DFT results

DFT-r2SCAN predicts that Co₈Y₇O₂₄ in Cm, monoclinic has a density of 5.98 g/cm3, an energy relative to competing phases of 63 meV per atom and a cohesive energy of 5.83 eV per atom. DFT-r2SCAN predicts that Pt₂GeSi in Pmc2₁, orthorhombic has an enthalpy of formation of -0.58 eV per atom. r2SCAN+rVV10 predicts that SnGe₂As₃ in C2/m, monoclinic has a calculated energy band gap of 0.43 eV. DFT-HSE06 gives In3AlO6 in Pnma a magnetic moment per atom of 0.00 μB per atom.